DFT results

Mg5ZnSc3As6 [R3, #146] / DFT (PBEsol) / volume 20.3 Å³ per atom